{"compound": "Ta2NbW2V4", "space_group": "C2/m", "method": "BLYP", "electronic DOS in a window of about ±0.2 eV centered on the Fermi energy [states/eV per atom]": 1.300}
{"compound": "ScCu3P2", "space_group": "P-3m1", "method": "PET-OMat-S (machine-learned potential)", "C11 [GPa]": 215.6, "C12 [GPa]": 117.7, "C13 [GPa]": 74.62, "C33 [GPa]": 130.3, "C44 [GPa]": 19.72}
{"compound": "C6FI2N3O6", "space_group": "C2", "method": "LDA", "remark": "doubtful: it includes the strain energy of another functional's geometry", "ΔEf [eV/atom]": -0.3}
{"compound": "Nb8Re", "space_group": "I4/mmm", "method": "PBEsol", "electronic DOS in a window of about ±0.2 eV centered on the Fermi energy [states/eV per atom]": 1.114, "G_Hill [GPa]": 36.62, "E_Hill [GPa]": 103.5, "C11 [GPa]": 290.2, "C12 [GPa]": 141.5, "C13 [GPa]": 159.8}
{"compound": "Ge8H26Al2N4", "space_group": "P-1", "method": "rVV10", "CBM effective mass [mₑ]": 0.55}
{"compound": "YCdAl", "space_group": "P63/mmc", "method": "BEEF-vdW", "electronic DOS in a window of about ±0.2 eV centered on the Fermi energy [states/eV per atom]": 0.719}
{"compound": "CuBiOTe", "space_group": "P4/nmm", "method": "r2SCAN", "cell volume per atom [Å^3/atom]": 20}
{"compound": "MoZrSnSe6", "space_group": "P312", "method": "r²SCAN+rVV10", "cell volume per atom [Å^3/atom]": 24}
{"compound": "LiSc4Ru2", "space_group": "R-3m", "method": "HSE06", "bulk modulus K [GPa]": 94}
{"compound": "D1a WNi4", "method": "OFR2", "electronic DOS in a window of about ±0.2 eV centered on the Fermi energy [states/eV per atom]": 0.929}
{"compound": "Ti3NbCoAl5", "space_group": "P4mm", "system": "uniaxial strain ∥ [001]: -3%", "method": "PBEsol", "cell volume per atom [Å^3/atom]": 15}
{"compound": "GaAl4BP6", "space_group": "Cm", "system": "uniaxial strain ∥ [010]: +1%", "method": "r2SCAN", "reciprocal of the direction-averaged inverse hole effective mass [mₑ]": 0.391, "elastic strain energy [meV per atom]": 0.855, "uniaxial stress (tension positive) [GPa]": 1.455}